| compound | space group | case | method | remark | result |
|---|---|---|---|---|---|
| fluorite-type CoSi2 | Fm-3m | Ti substituting for Si, 1 in 16 | SCAN+rVV10 | - | average DOS within approximately ±0.4 eV of the Fermi level 0.383 states/eV per atom |
| CeSeH | P6<sub>3</sub>/mmc, no. 194 | Te replacing Se (Te<sub>Se</sub>), sublattice concentration 1/8 | DFT (PBEsol) | - | a-axis length 3.974 Å; cell length c 7.849 Å; average of the 12 shortest interatomic distances from the doping site 3.052 Å; lattice volume change on a per-atom basis 2.195 % |
| Ca<sub>2</sub>AgIn | Pmma, no. 51 | (1 0 0) slab, 10.5 Å thick film | DFT (PBEsol) | - | work function φ 3.14 eV |
| BaH<sub>2</sub>TeO<sub>2</sub>F<sub>4</sub> | Pmn2<sub>1</sub>, no. 31 | (1 0 0) slab, 16.4 Å thick film | DFT (PBEsol) | - | ionisation energy 6.98 eV |
| Sb<sub>4</sub>Se<sub>3</sub>Te<sub>3</sub> | - | Pb replacing Sb (Pb<sub>Sb</sub>) (site 2 of 4) in a sheet, sublattice concentration 1/8 | HSE06 hybrid DFT | doubtful | net spin magnetization integrated over the cell 0.496 μB; largest local magnetic moment (spin contribution) 0.036 μB |
| MgTi<sub>4</sub>Rh<sub>5</sub> | P4/mmm, no. 123 | (1 1 0) slab, 6.6 Å thick film | HSE06 hybrid DFT | doubtful: it includes the strain energy of another functional's geometry | surface energy 1.70 J m-2 |
| V<sub>5</sub>Pd | C2/m, no. 12 | (1 0 0) slab, 13.3 Å thick film | r2SCAN+D3(BJ) | - | calculated VBM–CBM gap 0.00 eV |
| VF3 | Pm-3m | neutral F vacancy, 32-atom cell | DFT (PBEsol) | - | average DOS within approximately ±0.4 eV of the Fermi level 0.610 states/eV per atom; spin polarisation near the Fermi level 99.99 %; net spin magnetization integrated over the cell 17 μB; largest local magnetic moment (spin contribution) 1.802 μB |
| chalcopyrite AgInS2 | I-42d | Al substituting for In, 1 in 8 | r2SCAN+D3(BJ) | - | substitutional energy -1.29 eV |
| SbS<sub>2</sub> | - | Te replacing S (Te<sub>S</sub>) (next to 1 Sb) in a sheet, sublattice concentration 1/20 | DFT-LDA | doubtful: the cells may differ in a second way, such as a distortion that only some of them made, so their differences needn't come from the stated change | calculated largest gap near E<sub>F</sub> 1.388 eV; calculated E<sub>LUMO</sub> − E<sub>HOMO</sub> 1.388 eV |
| ThSi2-type YSi2 | I41/amd | Cd substituting for Y, 1 in 18 | r2SCAN meta-GGA | - | a-axis length 3.997 Å; cell length c 14.44 Å; average of the 12 shortest interatomic distances from the doping site 3.072 Å; lattice volume change on a per-atom basis 0.236 % |
| Nb<sub>2</sub>RhCo<sub>2</sub> | P4/mbm, no. 127 | (1 0 0) slab, 10.1 Å thick film | HSE06 hybrid DFT | - | work function φ 4.01 eV |
| HfNH | F-43m, no. 216 | - | HSE06 hybrid DFT | - | a-axis length 4.931 Å |
| LiAl<sub>4</sub>InS<sub>4</sub>Se<sub>4</sub> | P-42m, no. 111 | - | MS2 | doubtful: it includes the strain energy of another functional's geometry | ΔH<sub>f</sub> -1.05 eV atom⁻¹ |
| InGaS<sub>3</sub> | P6<sub>1</sub>, no. 169 | Cl replacing S (Cl<sub>S</sub>) (site 2 of 3), sublattice concentration 1/18 | r2SCAN meta-GGA | - | substitutional energy 0.55 eV |
| Zr3C2 | R-3m | (11-20) surface, 8.3 Å film | r2SCAN meta-GGA | - | work function φ 2.99 eV |
| CaLa<sub>4</sub>Te<sub>5</sub> | I4/mmm, no. 139 | (0 0 1) slab, 16.0 Å thick film | HSE06 hybrid DFT | doubtful: it includes the strain energy of another functional's geometry | surface energy 0.36 J m-2 |
| Mg<sub>2</sub>PdSn<sub>2</sub> | I4<sub>1</sub>/amd, no. 141 | (0 0 1) slab, 14.7 Å thick film | HISS | - | average DOS within approximately ±0.2 eV of the Fermi level 0.320 states/eV per atom |
| La<sub>2</sub>Pd<sub>4</sub>Ge<sub>3</sub>As | P4mm, no. 99 | neutral La vacancy (V<sub>La</sub>) (next to 4 As, 4 Ge and 8 Pd), 30-atom host supercell | DFT (PBEsol) | - | average DOS within approximately ±0.4 eV of the Fermi level 0.586 states/eV per atom |
| CsBeBr<sub>3</sub> | Cmc2<sub>1</sub>, no. 36 | - | r2SCAN meta-GGA | - | ΔH<sub>f</sub> -1.68 eV atom⁻¹ |
| Ag<sub>5</sub>Cu<sub>4</sub> | I4/mmm, no. 139 | - | MACE-MPA-0 (machine-learned potential) | - | G<sub>Hill</sub> 27.52 GPa; Young's modulus E in the Hill approximation 75.25 GPa; elastic modulus C<sub>11</sub> 122.5 GPa; elastic modulus C<sub>12</sub> 68.90 GPa; elastic modulus C<sub>13</sub> 90.61 GPa; elastic modulus C<sub>33</sub> 105.8 GPa |
| Ti<sub>2</sub>Ga | Cmcm, no. 63 | (0 0 1) slab, 9.1 Å thick film | DFT-LDA | - | work function φ 4.40 eV |
| MgLaSn | I4/mmm, no. 139 | (0 0 1) slab, 8.2 Å thick film | r2SCAN meta-GGA | - | work function φ 2.71 eV |
| Na4H8InBO8Cl2 | P-4m2 | - | SevenNet-l3i5 (machine-learned potential) | - | ΔH<sub>f</sub> -1.46 eV atom⁻¹ |
| rhombohedral β-CuCNS | - | Mo replacing Cu (Mo<sub>Cu</sub>), sublattice concentration 1/8 | PBEsol+SOC | - | net spin magnetization integrated over the cell 0.999 μB; largest local magnetic moment (spin contribution) 0.535 μB; highest atom-resolved orbital moment m<sub>L</sub> in absolute value 0.030 μB |
| Ir2RhGa4 | I4/mmm | Ag substituting for Rh, 1 in 4 | BEEF-vdW | - | average DOS within approximately ±0.4 eV of the Fermi level 0.440 states/eV per atom |
| LiSbS | P21/m | O substituting for S, 1 in 8 | HSE06 hybrid DFT | - | calculated E<sub>LUMO</sub> − E<sub>HOMO</sub> 0.000 eV |
| Fe8Pt | I4/mmm | - | PET-OMat-S (machine-learned potential) | - | lowest zone-centre optic mode frequency (negative when imaginary) 95.70 cm-1 |
| Pd<sub>7</sub>Cu<sub>4</sub>In | P-1, no. 2 | (0 0 1) slab, 13.2 Å thick film | optPBE-vdW | - | work function φ 5.10 eV |
| MgPtNiAl | F-43m, no. 216 | neutral antisite Al on the Ni sublattice (Al<sub>Ni</sub>), 32-atom host supercell | DFT (PBEsol) | - | average DOS within approximately ±0.4 eV of the Fermi level 0.434 states/eV per atom |
| Sr<sub>2</sub>PtZn | P2<sub>1</sub>/m, no. 11 | (0 1 0) slab, 6.6 Å thick film | DFT (PBEsol) | - | calculated VBM–CBM gap 0.00 eV |
| YB<sub>2</sub>C | Pbam, no. 55 | - | r2SCAN meta-GGA | - | a-axis length 6.728 Å; b 6.839 Å; cell length c 3.741 Å; theoretical density 4.728 g/cm3; mean distance to the closest neighbouring atom 1.852 Å; minimum distance between any two atoms 1.605 Å |